First-principles data

With MS2, we obtain for TiAlCo2 in P4/mmm (remark: doubtful: it includes the strain energy of another functional's geometry) a formation energy referenced to the Pm-3m phases of TiCo and AlCo of -40.55 meV per atom.